Simulation summary

We ran r2SCAN on MoV₃ (010) (space group Immm) (12.8 Å thick film) and found that its work function is 4.80 eV. We ran r2SCAN+SOC on RuScSi (101̄0) (space group P6̄2m) (5.9 Å thick film) and found that its work function is 3.93 eV. We ran PBEsol on the (10-10) surface of delafossite AgAlO2 (space group R-3m) (4.2 Å film) and found that its work function is 5.59 eV. We ran MS1 on As replacing S (site 2 of 3) in a sheet of ordered W₀.₅Mo₀.₅S₁.₅Se₀.₅ (dopant: As, 16.7%) (remark: doubtful) and found that its work function is 5.55 eV. We ran WC on Sn₁₀Au₄Ni (0001) (space group R3̄m) (19.9 Å thick film) and found that its work function is 3.95 eV. We ran HSE06 on the (100) surface of LaZrNbN3 (space group P21/m) (11.2 Å film) and found that its work function is 3.04 eV. When the (101) surface of Ag2In (space group I41/amd) (8.2 Å film) is calculated with HSE06, the work function is 4.21 eV. When a (110) film of CaYPt2 (about 10 Å thick (on the ordered crystal's own axes), with Sc for the outermost Ca) is calculated with r2SCAN, the work function is 3.53 eV. When a (10-10) film of Sr5Mg (about 12 Å thick ({11-20} on the underlying hexagonal axes)) is calculated with r2SCAN, the work function is 2.58 eV. When a film, in (101) orientation, of Ru₂LaSb₂ (around 8 Å in thickness, indices relative to the ordered structure's axes) is calculated with HSE06, the work function is 4.53 eV. We ran BEEF-vdW on MnTaTi (100) (space group I4mm) (10.6 Å thick film) and found that its work function is 3.95 eV. We ran PBEsol on AlRh₂Mg₂ (100) (space group P4/mbm) (6.3 Å thick film) and found that its work function is 3.87 eV. When Ir₂YP₂ (100) (space group P4/nmm) (6.1 Å thick film) is calculated with PBEsol, the work function is 4.30 eV. We ran r2SCAN+D3(BJ)+SOC on the (100) surface of Ta4Pt (space group I4/m) (7.1 Å film) and found that its work function is 3.76 eV. When CoHf₂N₂ (001) (space group I4/mmm) (5.8 Å thick film) is calculated with r2SCAN+SOC (remark: doubtful), the work function is 3.31 eV. We ran HSE12s on the (110) surface of Mg4La5Al (space group P4/mmm) (5.5 Å film) and found that its work function is 2.94 eV. When the (0001) surface of Au3Cu3Ga (space group P63/m) (4.5 Å film) is calculated with vdW-DF3-opt1, the work function is 5.15 eV. When Ag₂F₅ (110) (space group C2/c) (9.6 Å thick film) is calculated with rev-vdW-DF2, the work function is 7.49 eV. We ran BEEF-vdW on α′-InAg₃ (111) (7.2 Å thick film) (remark: doubtful) and found that its work function is 4.48 eV. We ran HSE06 on TiHf₂N₂ (001) (space group C2/m) (5.6 Å thick film) and found that its work function is 2.91 eV. We ran HISS on a (111) film of CmPd3 (about 7 Å thick) (remark: not the ground state) and found that its work function is 3.93 eV. We ran PBEsol+SOC on ScGdSi (100) (space group I4/mmm) (4.2 Å thick film) and found that its work function is 3.06 eV. When the (001) surface of CeO (space group Fm-3m) (12.3 Å film) is calculated with r2SCAN, the work function is 2.36 eV. When CuRu (112̄0) (space group P6̄m2) (3.9 Å thick film) is calculated with PBEsol, the work function is 4.50 eV. When ZnCuMg₆ (100) (space group I4/mmm) (6.6 Å thick film) is calculated with HSE06, the work function is 3.77 eV. We ran r2SCAN on a film, in (110) orientation, of SnPd₂Er (ca. 9 Å thick, outermost erbium exchanged for yttrium) and found that its work function is 3.40 eV. When GaCuZr (112̄0) (space group P6̄m2) (6.2 Å thick film) is calculated with HSE06, the work function is 4.20 eV. We ran HSE06 on Co₂SrGeN (100) (space group Cmcm) (7.8 Å thick film) and found that its work function is 3.66 eV. When Rb replacing K in a sheet of OsKOCl₄ (1/4 substitution) is calculated with HSE06 (remark: doubtful: this k-mesh is coarse for a metal), the work function is 7.26 eV. We ran WC on CuAg₃ (0001) (space group P6₃/mmc) (9.1 Å thick film) and found that its work function is 4.56 eV. We ran HSE06 on AlAg₂ (101) (space group P4/nmm) (11.1 Å thick film) and found that its work function is 4.12 eV. We ran r2SCAN on SnNi₃ (101̄0) (space group P6₃/mmc) (13.6 Å thick film) and found that its work function is 4.48 eV.